Simulation summary

Formula	Symmetry	Functional	Remark	Total magnetic moment per atom [μB per atom]
tetragonal ThIn	I4₁/amd	DFT-PBEsol	-	0.00
orthorhombic ordered Ta₁.₅Nb₀.₅Te	Pmma	r2SCAN+rVV10	the magnetic order is undecided	0.06
trigonal CaICl	P3̄m1	DFT-r2SCAN	-	0.00
orthorhombic AuBF₄	Cmcm	DFT-r2SCAN	-	0.00
monoclinic K₃CoAs₂	C2/m	DFT-r2SCAN	-	0.00
monoclinic Cs₃Mn₄Fe₂Sb₆	C2/m	DFT-r2SCAN	the magnetic order is undecided	0.60
NaDySe2	R-3m	r2SCAN+rVV10	4f moments left out	0.00
Pa2MnSi4	Amm2	DFT-r2SCAN	the magnetic order is undecided	0.19
Mg5Ni2O8	Immm	DFT-r2SCAN	-	0.00
orthorhombic Cs₅Rb₃Eu₄Cl₁₆	Pmc2₁	r2SCAN+rVV10	the magnetic order is undecided	1.00
Li8LaSi4	I4/mmm	DFT-PBE	-	0.00
trigonal La₉Ni₂Sb₈	P31m	DFT-r2SCAN	-	0.04
BaCo2(AsO4)2	P-1	DFT-PBE	-	0.00
cubic ZrNbF₆	Fm3̄m	DFT-PBE	-	0.00
tetragonal Na₃BN₂	P4₂/mnm	DFT-PBE	-	0.00
cubic Au₂In₃Pb	Pn3̄m	DFT-r2SCAN	-	0.00
BaC2	Pa-3	DFT-PBE	-	0.00
tetragonal Ga₂SiTe	I4̄2d	DFT-PBE	-	0.00
hexagonal LiTi₅Ga₃	P6₃/mcm	DFT-r2SCAN	-	0.00
Sc3Tl	Pm-3m	DFT-r2SCAN	-	0.48
cubic BaMg₂	Fd3̄m	DFT-r2SCAN	-	0.00
vacancy-ordered double perovskite Cs₂ZrCl₆	-	DFT-PBE	-	0.00
orthorhombic K₂Co₂HCl₅	Pmm2	r2SCAN+U+rVV10	-	0.00
orthorhombic Ba₅FeCr₂O₈	Pmmm	r2SCAN+U	-	0.00
orthorhombic TbWB₄	Cmmm	DFT-PBE	4f moments left out	0.00
orthorhombic perovskite LaYO₃	-	DFT-r2SCAN	-	0.00
monoclinic NaCd₃SeI₅	Cm	DFT-HSE06	-	0.00
monoclinic Ba₂LaNbO₆	C2/m	DFT-r2SCAN	-	0.00
orthorhombic CaGa₂SiN₄	Pmn2₁	DFT-PBE	-	0.00
cubic LaMn₃Rh₄O₁₂	Im3̄	r2SCAN+U	-	0.00
hexagonal LiBaAs	P6₃/mmc	DFT-PBE	-	0.00
stetindite (CeSiO₄)	-	r2SCAN+U	-	0.00